When Ba₄HfSn₃O₁₂ (barium hafnium tin oxide) [R-3m] is calculated with DFT-PBEsol, the hole mass (harmonic mean over directions) is 1.620 m_e. When Fe₄P₂O₁₁ [P-1] is calculated with DFT-PBEsol (remark: not the ground state), the magnetic moment is 1.05 μB per atom. When a vanadium substitutional on tantalum in TaIrSi (tantalum iridium silicide) [Pnma] (1 in 8) is calculated with DFT-HSE06, the density of states within about 0.4 eV of the Fermi level is 0.190 states/eV per atom. We ran HISS on a phosphorus substitutional on carbon in Hf₄TiC₂N₃ [Immm] (1 in 6) and found that its density of states within about 0.4 eV of the Fermi level is 0.254 states/eV per atom. When a neutral carbon monovacancy in Si₅C [P2/m] (48-atom cell) is calculated with DFT-HSE06, the density of states within about 0.4 eV of the Fermi level is 0.118 states/eV per atom. We ran DFT-HSE06 on the (0 0 1) surface plane of UBiTe (uranium bismuth telluride) [P4/nmm] (8.9 Å film) and found that its work function is 4.88 eV. We ran DFT-HSE06 on SrS₆ (strontium sulfide) [C2/c] and found that its volume is 29.0 Å³ per atom. When neutral interstitial hydrogen in RbVOBr₄ [C2] (28-atom cell, from the pure elements) is calculated with revTPSS (remark: doubtful: it includes the strain energy of another functional's geometry), the formation energy is -0.26 eV. We ran DFT-PBEsol on CsFeI₃ (cesium iron iodide) [C2/m] and found that its highest zone-centre vibration of the computed cell is 266.6 cm⁻¹ and its largest spin moment on one atom is 3.272 μB. When a neutral Ca interstitial in Ca2Pt3InAl4 [P-4m2] (30-atom cell) is calculated with DFT-HSE06, the density of states within about 0.4 eV of the Fermi level is 0.376 states/eV per atom. We ran DFT-HSE06 on LiGaSi2O6 [C2/c] and found that its calculated widest gap near the Fermi level is 6.480 eV and its calculated gap between filled and empty levels is 6.480 eV. When TiNbWAl intermetallic [P4mm] is calculated with PET-OMat-S (machine-learned potential), the shear modulus (Hill average) is 75.13 GPa, the Young's modulus (Hill average) is 194.5 GPa, the elastic constant C11 is 259.1 GPa, the elastic constant C12 is 123.1 GPa, the elastic constant C13 is 112.5 GPa and the elastic constant C33 is 214.1 GPa. When Zr₄Nb₄Ni intermetallic [I4/mmm] is calculated with PET-OMat-S (machine-learned potential), the formation energy is 0.11 eV per atom. We ran DFT (LDA) on the (1 0 0) surface plane of CaTiN₂ (calcium titanium nitride) [Pmmn] (9.0 Å film) (remark: doubtful: it includes the strain energy of another functional's geometry) and found that its surface energy is 1.47 J/m². We ran r2SCAN+D3(BJ) on a neutral iodine monovacancy in β-Ag₂HgI₄ (35-atom cell, from the pure elements) (remark: doubtful: it includes the strain energy of another functional's geometry) and found that its formation energy is 2.48 eV. We ran DFT-HSE06 on the (1 1 0) surface plane of Y₃NbRu₄ intermetallic [P4/mmm] (4.6 Å film) (remark: doubtful: it includes the strain energy of another functional's geometry) and found that its surface energy is 1.57 J/m². We ran DFT-HSE06 on a neutral selenium monovacancy in La₂AsSe [I4₁/amd] (32-atom cell, from the pure elements) (remark: doubtful: it includes the strain energy of another functional's geometry) and found that its formation energy is 4.91 eV. When a platinum substitutional on gold (next to 10 Au and 2 Cr) in CrAu₈ intermetallic [I4/mmm] (1 in 24) is calculated with DFT-r2SCAN, the density of states within about 0.4 eV of the Fermi level is 0.337 states/eV per atom, the spin polarisation near the Fermi level is 12.95 % and the largest spin moment on one atom is 3.991 μB. We ran DFT-HSE06 on a neutral arsenic monovacancy (site 1 of 5) in InGa₆P₂As₅ [Imm2] (28-atom cell) and found that its calculated widest gap near the Fermi level is 0.607 eV and its calculated gap between filled and empty levels is 0.000 eV. We ran vdW-DF3-opt1 on the (1 1 0) surface plane of LaYRuCu intermetallic [F-43m] (7.3 Å film) and found that its density of states within about 0.2 eV of the Fermi level is 0.748 states/eV per atom. When LaCu₇O₁₂ (lanthanum copper oxide) [Im-3] is calculated with DFT (LDA), the density of states within about 0.4 eV of the Fermi level is 0.503 states/eV per atom. We ran HSE06+D3 on a 2D form of 12H-CdI₂ [P-3m1] (3 layers) and found that its cleavage energy is 0.14 J/m². When a silicon substitutional on gallium in Sr₅Ga₂Bi intermetallic [Fmmm] (1 in 8) is calculated with DFT-HSE06, the substitution energy is -0.35 eV. When a 2D form of Ga₂SeS [P2/m] (1 layer) is calculated with r2SCAN+D4, the ionization energy is 6.19 eV.